Simulation summary

TiVSi₄ [F222], +2% (100) biaxial strain, out-of-plane dimension fixed by PBEsol → density of states within about 0.2 eV of the Fermi level 0.362 states/eV per atom, energy relative to the unstrained cell 13.76 meV/atom, mean in-plane stress, positive in tension 7.889 GPa
NaSbS₂ [R-3m] by mBJ → mean electron effective mass 0.34 electron masses
Re3B [Cmcm], at 9 GPa by PBE → density of states within about 0.2 eV of the Fermi level 0.544 states/eV per atom
wurtzite-derived ZnSiN₂ by HSE06@PBE → computed smallest direct gap 4.973 eV